DFT results

We ran r2SCAN meta-GGA on Re diffusion by exchange with a vacancy in tetragonal IrO2 (iridium oxide) (space group P42/mnm, no. 136) (Ir-site substitutional–vacancy pair, vacancy also on the Ir site) and found that its net Bader charge of the Re atom in the transition state is 2.59 e, its Re magnetic moment at the saddle point is 0.26 μB, its transition-state relaxation volume is 6.0 Å3 and its shortest Re–O separation in the transition-state geometry is 1.84 Å.
We ran r2SCAN meta-GGA on the Re-P pair (Re_{W}–P_{Se}) in 2H-tungsten diselenide (2H polytype, at the measured lattice, charge 0, atom: Re with 1 P at 2.42 Å and 5 Se at 2.50 to 2.51 Å, part of the defect) and found that its ground-state Bader charge of Re is 0.54 e.
We ran r2SCAN meta-GGA on Re migration by the vacancy mechanism in RuTi (space group Pm-3m) (on Ru's site, paired with a vacancy of Ru) and found that its net atomic charge of Re from Bader analysis, lowest-energy state is -1.55 e, its Re magnetic moment in the lowest-energy configuration is 0 μB, its ground-state relaxation volume is -2.4 Å3, its shortest Re-Ti distance in the lowest-energy state is 2.64 Å and its shortest Re-Ru distance in the lowest-energy state is 3.07 Å.